Calculated properties

According to r2SCAN, monoclinic SrBi3Ru4O14 [C2] has a density of states at the Fermi energy including spin-orbit interaction of 0.20 per eV per atom.
According to r²SCAN+rVV10 shifted to the HSE06 gap, tetragonal Cs2HgTe2 [I4/mmm] has a theoretical blueshift of the absorption onset from the bandgap of 0.58 eV, a photon energy hν at the 10 per micron onset of direct absorption of 3.27 eV, an optical absorption coefficient for vertical transitions at a wavelength of 589 nm of 0.00 per μm and a limiting efficiency of a 0.5-micrometre-thick solar cell based on the direct absorption spectrum of 4.9 %.